According to RPBE, TiO2 (space group P42/mnm) (rutile-type structure, in shear on (110) along [001], other stresses relaxed) (remark: past the first instability in r2SCAN) has a true (Cauchy) shear stress when sheared by 3.5% of 3.86 GPa, a true (Cauchy) shear stress when sheared by 7% of 7.64 GPa, a true (Cauchy) shear stress when sheared by 10.5% of 11.2 GPa, a true (Cauchy) shear stress when sheared by 14% of 14.5 GPa, a true (Cauchy) shear stress when sheared by 17.5% of 17.2 GPa and a true (Cauchy) shear stress when sheared by 21% of 18.9 GPa. At the r2SCAN+rVV10 level, a bilayer of ZrSSe (Se-Zr-S from the bottom) on SnSe2 sliding from AbC AbC to AbC BcA stacking (sites lettered from the bottom, anions in capitals, strained to a common lattice) (remark: not checked against measurements) shows a lattice constant of 3.773 Å, a biaxial strain in the SnSe₂ layer of -1.11 %, a biaxial strain imposed on the ZrSSe (Se-Zr-S from the bottom) layer of 1.07 %, an unsigned potential step across a free-standing ZrSSe layer on this lattice of 0.092 V, a change in the electrostatic potential offset (upper vacuum plateau minus lower) of 55.5 mV and a half the magnitude of the change in 2D out-of-plane polarization on switching of 0.246 pC/m. According to optB86b-vdW, a bilayer of MoSiGeN4 (N-Ge-N-Mo-N-Si-N from the bottom) on MoSi2N4 in AbBcBbA CaAbAaC stacking (site order bottom to top, uppercase = anion, coherently strained layers) (remark: not checked against measurements) has an absolute VBM position (referenced to the vacuum above) of -4.975 eV and an E_CBM w.r.t. the vacuum above the top surface of -3.899 eV. At the HSE06 hybrid DFT level, the point defect Hᵢ in h-BN (space group #194) (net spin moment: 0 μB for charge +1, 1 μB for charge 0) (remark: one charge is never the lowest (negative U); the carrier changes its orbital on the way; from an extrapolated curve; such barriers missed their lab check, and real ones can be far lower) shows a classical electron capture barrier at charge +1 from the configuration coordinate diagram of 0.04 eV. According to DD-PBE0 on HSE06 geometries, Na on Mg's site next to a vacancy of O in MgO (space group Fm-3m) (charge 0, spin 1/2, about C4v symmetry, nucleus: Na with 5 O at 2.21 to 2.22 Å, part of the defect, 4.27 Å from the atom with the most spin) (remark: the isotropic part lacks core polarization) has an a_iso(²³Na) of 42.3 MHz and a ²³Na axial hyperfine parameter b (with A∥ = a + 2b) of 6.85 MHz. At the r2SCAN+rVV10 level, an individual Rh atom on the (211) surface of Mo (remark: this method missed its lab check on barriers; the program warned about an electronic state; the slab's magnetism may be an artefact) shows a hopping diffusion barrier E_hop along the lowest-barrier direction of 0.469 eV, an activation energy for adatom hopping in the second easiest direction of 1.612 eV and a barrier for replacement of a surface-layer atom by the adatom (exchange process) of 1.529 eV. At the B3LYP-D4/C-PCM level, the second transition state in the aqueous oxidation of the Si-Sn bond of SiH₂(OH)-SnH₃ (a cluster model of SiGeSn) by H₂O₂ (3 further explicit waters, etchant at 1 mol/L, multistep oxidation; at this point: 2 H transfers) shows a d(Si–Sn) for the bond to the leaving group of 2.629 Å and an absolute value of the imaginary frequency of 460 cm^-1. According to HSE06 ΔSCF on r2SCAN+rVV10 geometries, a C atom (bonded to O and W; one of 6 alike) of intact adsorbed W(CO)6 on Al₂O₃ (amorphous, 7.2 surface F per nm²) (surface coverage 0.90 nm⁻²) (remark: its lab check passed, but had no case like this; one small patch, and a learned potential made the glass; the surface is metastable, as it has a lower form) has an EB(C 1s) (adsorbate-free surface E_vac = 0, calibrated to one experimental line) of 294.13 eV. At the RPBE//rev-vdW-DF2 level, the reaction H2* → 2 H* on Al-terminated Al3Ti(110) precovered with 17.1 Al per nm² (1.4 nm² cell) (remark: not checked against measurements) shows a ΔrE for separately adsorbed species of 0.32 eV. According to ωB97M-V/C-PCM//B3LYP-D4 with no outer waters, the reaction [Zr(OH)₄(H₂O)₂] + C₆H₉N₃O₂ ⇌ [Zr(C₆H₈N₃O₂)(OH)₃] + 3 H₂O in aqueous solution (ligand, in any protonation state: L-histidinate) (remark: not checked against measurements, and ωB97M-V/SMD's mean absolute error on binding constants is 9.3 log units) has a log10 equilibrium constant (25 °C) of 13.2. At the LAK on r2SCAN geometries level, an O atom (bonded to 1 In and 3 Zn; 3.10 Å from the defect) at interstitial H (charge +1; as a hydroxyl; nearest metals Zn at 2.5 Å, Zn at 2.5 Å, In at 2.6 Å, Zn at 2.9 Å and Zn at 2.9 Å) in amorphous indium zinc oxide with an atomic In:Zn ratio of 1:1 (remark: such values missed their lab check; a learned potential made the glass) shows a NQCC C_Q for ¹⁷O of 2.90 MHz. At the r2SCAN meta-GGA level, the point defect Ru_{In} in ordered In₀.₂₅Al₀.₇₅P (space group #215) (ordered alloy) shows a Ru–P nearest-neighbour bond length for charge +1 of 2.30 Å, a Ru displacement from the ideal lattice site, charge state +1 of 0.01 Å, a Ru–P nearest-neighbour bond length for charge 0 of 2.31 Å, a Ru displacement from the ideal lattice site, charge state 0 of 0.08 Å, a Ru–P nearest-neighbour bond length for charge -1 of 2.34 Å and a Ru displacement from the ideal lattice site, charge state -1 of 0.00 Å.